Simulation summary

crystal  space group  functional  result
Sc2Sn  Pnma  r2SCAN meta-GGA  3d-projected local density of states at the Fermi level per eV per scandium atom 0.92; 5s-projected local density of states at the Fermi level per eV per tin atom 0.006; 5p-projected local density of states at the Fermi level per eV per tin atom 0.10
AgZn2F6  P42/mnm  r2SCAN meta-GGA  spacing between the uppermost valence band and the next one of like spin 0.00 eV